Bi<sub>3</sub>PtSr<sub>5</sub> (space group P6<sub>3</sub>/mcm, no. 193)
functional: r2SCAN+rVV10
heat of formation: -1.0 eV per atom

AlMg<sub>2</sub>CuS<sub>4</sub> (space group Pmn2<sub>1</sub>, no. 31)
functional: DFT-r2SCAN
heat of formation: -1.3 eV per atom

Cd<sub>3</sub>Ni<sub>2</sub>Si (space group Fd-3m, no. 227)
functional: DFT-r2SCAN
heat of formation: -0.2 eV per atom

ULu<sub>2</sub>O<sub>6</sub> (space group P-3m1, no. 164)
functional: DFT-r2SCAN
heat of formation: -3.7 eV per atom

BeLu<sub>2</sub>O<sub>4</sub> (space group Pnma, no. 62)
functional: DFT-r2SCAN
heat of formation: -3.5 eV per atom

Lu2BiSc(BO3)4 (space group P1)
functional: DFT-r2SCAN
heat of formation: -3.0 eV per atom

Hg<sub>4</sub>Mg<sub>11</sub>GeTe<sub>16</sub> (space group P1, no. 1)
functional: HSEsol
heat of formation: -0.7 eV per atom

ZrCaAgLiF<sub>8</sub> (space group C2, no. 5)
functional: DFT-HSE06
heat of formation: -3.4 eV per atom

TiHfYKO<sub>6</sub> (space group P2<sub>1</sub>/c, no. 14)
functional: r2SCAN+rVV10
heat of formation: -3.5 eV per atom

IrSbPS<sub>4</sub>Br<sub>3</sub> (space group P-1, no. 2)
functional: r2SCAN+rVV10
heat of formation: -0.5 eV per atom

Hf<sub>5</sub>ScMg<sub>6</sub>N<sub>12</sub> (space group P2/m, no. 10)
functional: DFT-r2SCAN
heat of formation: -1.6 eV per atom

Sr<sub>6</sub>Pb<sub>12</sub>O<sub>4</sub>H<sub>4</sub>S<sub>15</sub>Br<sub>2</sub> (space group Cm, no. 8)
functional: vdW-DF3-opt2
heat of formation: -1.3 eV per atom

Ga2AlGe3As3O18 (space group P42nm)
functional: r2SCAN+rVV10
heat of formation: -1.9 eV per atom

indium tungstate (space group P2<sub>1</sub>3, no. 198)
functional: DFT-PBEsol
heat of formation: -2.0 eV per atom

Zr<sub>2</sub>SrCN<sub>2</sub> (space group P-3m1, no. 164)
functional: DFT-r2SCAN
heat of formation: -1.4 eV per atom

Be<sub>2</sub>Nb<sub>3</sub> (space group P4/mbm, no. 127)
functional: DFT-r2SCAN
heat of formation: -0.2 eV per atom